Q: What does GGA-PBEsol give for a neutral Mn vacancy (V_Mn) in YMnRuC2 [I-4m2, no. 119] (periodic cell with 25 atoms)?
A: The avg. 1NN radial relaxation around the defect (+ outward, − inward) is 0.467 Å and the maximum host-atom displacement is 0.476 Å.

Q: What does r²SCAN give for Ta2Ni2GeSi [Pmc21]?
A: The lattice constant a is 3.699 Å, the unit-cell parameter b is 7.092 Å and the c lattice constant is 6.227 Å.

Q: What does HSE give for a Zn-on-Cu substitution (Zn_Cu) in NiCuAl2 [Fm-3m, no. 225] (on 1 of 8 sublattice sites) (remark: doubtful: it includes the strain energy of another functional's geometry)?
A: The energy of substitution is 1.0 eV.

Task: estimate the r²SCAN result for HfTi2Al2 (1 0 0) [P4/mbm, no. 127] (d_slab = 14.7 Å).
Answer: ⟨dNN⟩ 2.686 Å, film thickness (nucleus to nucleus) 13.50 Å and shortest interatomic distance 2.580 Å

Task: estimate the r²SCAN result for LuIrAl [P-62m, no. 189].
Answer: N(E) within ~0.2 eV of EF 0.559 states/eV per atom

Task: estimate the GGA-PBEsol result for Ta3W2Mo [P2/m, no. 10].
Answer: heat of formation -0.1 eV per atom

Task: estimate the HSE result for a neutral In vacancy (V_In) (site 1 of 4) in In4Ga3AlAs8 [Pm, no. 6] (periodic cell with 32 atoms).
Answer: calculated largest eigenvalue gap in the neighborhood of the Fermi level 0.416 eV and calculated energy gap between occupied and unoccupied states 0.000 eV

Q: What does MACE-MPA-0 (machine-learned potential) give for Mn6WFe [Amm2, no. 38]?
A: The V/N is 12 Å³/atom.